Compound	Case	Functional	Remark	Transition-state energy relative to the adsorbed reactant [eV]
BH3* dissociation into BH2* + H* on the Rh(211) surface at an acac coverage of 1.7 nm⁻²	1.78 nm² cell, acac: acetylacetonate	RPBE//rev-vdW-DF2	-	0.21
bond scission of adsorbed CHCHCCHCCH that gives CHCHCCHCC* and H* on iridium (100)	-	r2SCAN+rVV10//rev-vdW-DF2	the same calculation in rev-vdW-DF2 missed its lab check	0.92
reaction chd* → cyclo[CH2CHCHCHCHCH]* + H* on Ru(0001) precovered with 0.6 cymene per nm²	1.59 nm² cell, chd: 1,3-cyclohexadiene, cymene: p-cymene	RPBE//rev-vdW-DF2	-	0.06
CH3CH(CH3)OH* dissociation to CH3CH(CH2)OH* + H* on Cl/Mo(110) with 8.0 Cl atoms/nm²	slab area 1.12 × 10⁻¹⁴ cm² per cell	RPBE//rev-vdW-DF2	the layer rearranges into a higher form than its reference, and a lower one may exist; the barrier may be too high, as the path starts above the reactants' lowest state; the reactant is unbound in this method, so this means little	2.08